| formula | functional | length of the breaking C-H bond in the transition state [Å] | TS H···O distance (bond formation) [Å] | imaginary frequency of the transition state (magnitude, rigid slab) [cm⁻¹] | net Bader charge on the adsorbate in the activated complex [e] | zero-point energy contribution to the forward activation barrier [eV] |
|---|---|---|---|---|---|---|
| the reaction CH3CHC* + O* → CH2CHC* + OH* on Co(0001) | rev-vdW-DF2 | 1.44 | 1.19 | 1382 | -1.19 | -0.15 |